First-principles data

amorphous Al2O3 with 7.2×10¹⁴ OH/cm², W(CO)6 adsorbed on a full inhibitor layer of aniline (bound by aniline + OH* → C6H6N* + H2O; 4.5 per nm²), cell footprint 1.11 nm²; transition-state theory on optB88-vdW//r2SCAN+rVV10 (remark: not checked against measurements; one patch of a glass that a learned potential made; the slab has a lower form; with estimated vibrations); lg(k_des/s⁻¹), molecular desorption, T = 150 °C 12.2
surface reaction N(CH3)2(ads) → CH3NCH2(ads) + H(ads) on the Mo/N-terminated (001) plane of β-Mo2N; optB88-vdW//rev-vdW-DF2 (remark: not checked against measurements); ΔE_rxn (species adsorbed separately) -0.51 eV
Ti-doped polar orthorhombic ZrO2 (Pca2₁) with Ti on 6.25% of cation sites, epitaxially strained to the (111) plane of the polar phase at +2% biaxial strain, in its own lowest-energy orientation, single Zr30Ti2O64 SQS; r2SCAN+rVV10; mean Bader net atomic charge on titanium 2.35 e; mean Bader net atomic charge on zirconium 2.69 e; mean Bader net atomic charge on oxygen -1.33 e
gaseous N,N'-di-tert-butylacetamidine (HtBu-amd), C atom (bonded to 2 N and C), in the isolated-molecule limit; r2SCAN on r2SCAN+rVV10 geometries; Bader charge on C in the ground state 1.25 e; QTAIM charge of C in the presence of the core hole, including the hole's charge -0.16 e
Ti(N(CH3)2)2Cl2 adsorbed on Al-terminated Al3Ti(110); detailed balance with unit sticking on r2SCAN+rVV10//rev-vdW-DF2 (remark: the same calculation in rev-vdW-DF2 missed its lab check on binding energies); common logarithm of the desorption rate coefficient k_des in s⁻¹ at 200 °C -1.9; common logarithm of the desorption rate coefficient k_des in s⁻¹ at 300 °C 2.2; common logarithm of the desorption rate coefficient k_des in s⁻¹ at 400 °C 5.0
methylated amorphous SiO2 (a model of SiOCH), with 2.8 Si-CH3 and 1.4 OH per nm², tricarbonyl(trimethylenemethane)ruthenium adsorbed on a full inhibitor layer of pivalic acid (bound by tBuCOOH + OH* → C5H9O2* + H2O; 0.7 per nm²), 1.45 nm² cell; r2SCAN+rVV10 (remark: not checked against measurements; one patch of a glass that a learned potential made; the slab may have a lower form); energy of molecular adsorption, with negative values meaning bound -0.55 eV
wurtzite GaN with 16.7% La on the cation sublattice, (0001) growth plane, -2% biaxial strain, one quasi-random Ga40La8N48 simulation cell, free of domain walls; GGA-PBEsol (remark: the same calculation in r2SCAN+rVV10 missed its lab check); d33,f (clamped film, out-of-plane) 2.28 pm/V
a 5-atom Au cluster on Cu(111), unreacted with the surface; RPBE (remark: the same calculation in r2SCAN+rVV10 missed its lab check; a larger cell may hold a lower, longer shape); energy of the heaped or upright form less the flat-lying form 0.28 eV
amorphous multicomponent oxide with In, Ga and Zn cations in a mole ratio of 3:1:2, O atom (bonded to 2 In and 2 Zn at 1.99 to 2.15 Å), pristine, quenched model 1; LAK on r2SCAN geometries (remark: such values missed their lab check; a learned potential made the glass); ¹⁷O quadrupole coupling constant (C_Q) 1.63 MHz
IGZO (InGaZnO4) in P2/m, gallium self-interstitial, ordered cation arrangement, net magnetization 1 μB (q = +2), 0 μB (q = +1), local-minimum rather than ground-state structure for q = +2; HSE (remark: one charge is never the lowest (negative U); the same atoms are lower as another defect; such values missed their lab check); Franck–Condon shift d_FC in charge state +2, from the geometry of charge state +1 0.87 eV; S (q = +2, from the q = +1 geometry) 18; effective vibrational energy ħΩ of the charge +2 state along the +2/+1 configuration coordinate 43 meV; Franck–Condon shift d_FC in charge state +1, from the geometry of charge state +2 0.64 eV; S (q = +1, from the q = +2 geometry) 13; effective vibrational energy ħΩ of the charge +1 state along the +2/+1 configuration coordinate 40 meV
interfacial Al in the Rh(111)/Si3N4(0001) coincidence interface (beta polymorph of Si3N4), 1.56 nm² of interface per solute atom, surface cell ratio 25:3, relative rotation 30°, residual Si3N4 strain 2% / 2%; GGA-PBEsol (remark: the same calculation in r2SCAN missed its lab check; an idealized interface, with no sites tried inside the Si3N4; includes a transfer of charge that parted faces wouldn't have); Rice-Wang strengthening energy per solute atom (positive = strengthening, negative = embrittling), solute remaining on the Si3N4 surface 2.14 eV
decomposition of the AlF adsorbate to Al and F adatoms on tungsten (110); harmonic transition-state theory on rev-vdW-DF2 (remark: this method missed its lab check on barriers); log10(k_1/s⁻¹), forward step, T = 200 °C 0.6; log10(k_1/s⁻¹), forward step, T = 300 °C 2.6; log10(k_1/s⁻¹), forward step, T = 400 °C 4.0; log10 of the site-normalized backward rate constant in s⁻¹ at unit coverages, 300 °C 9.9; base-10 logarithm of the reactive sticking coefficient at 300 °C 0.0
gaseous GaMe(NMe3)⁺, doublet, cation of: methyl(trimethylamine)gallium; ωB97X-D3(BJ); ZPVE 4.340 eV
peroxo species hosting self-trapped holes (charge state +2) in the amorphous phase of Ga2O3, on atoms up to a few Å from an O site at the VB top, whose original bonds to Ga measured 1.78, 1.92 and 1.94 Å, Fermi level at the CB bottom, compared with the defect-free film; DD-PBE0 (remark: a learned potential made the glass; not checked against measurements, and a related check on crystals missed; one site in one model); formation energy in charge state +2 5.57 eV
H_O in the TiN(001)–m-ZrO2(010)–TiN(001) capacitor stack, 1.8 Å from the outermost atomic plane of the electrode at interface 1, coordinated by 1 Ti and 2 Zr, 9.2×10¹³ cm⁻²; GGA-PBEsol (remark: one site in one model; the oxide holds a little charge at the Fermi level; only its sign was checked against measurements); electron injection barrier shift (positive = EWF increase) -0.04 eV
diamond cubic silicon in Fd-3m, complex formed by substitutional zinc and substitutional indium, charge 0, spin 1/2, about Cs symmetry, nucleus: Si with 3 Si at 2.33 to 2.37 Å and 1 Zn at 2.38 Å, with the most spin, mean of 2 alike; DD-PBE0 on HSE06 geometries (remark: the cell is far too small for this state); net spin within the atom's Voronoi cell 0.091 electrons